First-principles data

Task: estimate the DFT-PBEsol result for F(i) in B4 ZnO (in the q = -1 charge state).
Answer: 4th to 6th shortest F–O interatomic distance 2.50 Å and radial spring constant between fluorine and the 4th to 6th closest oxygen atoms 3.6 eV/Å²

Q: What does DFT-HSE06 give for F(O) in monoclinic HfO2 (No. 14) (-1 charged defect at the triply coordinated oxygen position)?
A: The nearest-neighbor F–O distance is 2.46 Å, the F–O stretching force constant for the nearest O atom is 4.4 eV/Å², the 2nd shortest F-O interatomic distance around F is 2.61 Å and the k_stretch(F–O) for the 2nd closest O atom to F is 1.7 eV/Å².

Q: What does DFT-r2SCAN give for F(i) in beta-Ga2O3 (in the q = -1 charge state)?
A: The 4th to 5th shortest F–O interatomic distance is 2.43 Å, the radial spring constant between fluorine and the 4th to 5th closest oxygen atoms is 4.7 eV/Å², the d(F–O) for the 6th nearest O atom is 2.46 Å and the bond-stretching force constant k between F and its 6th closest O atom is 4.6 eV/Å².